Calculations on H interstitial near SiO2 on both polar faces of GaN (interface 2: SiO2 on N-face GaN(000-1), distance into amorphous SiO2: 0.1 Å, coordination at charge +1: 1 N, at charge -1: 1 Si) with TASK (remark: one site in one model; shallow levels aren't counted) yield a most stable defect charge state with the Fermi energy at the valence-band maximum of GaN of 1 e and a most stable defect charge when the Fermi energy is at the bottom of the GaN conduction band of -1 e.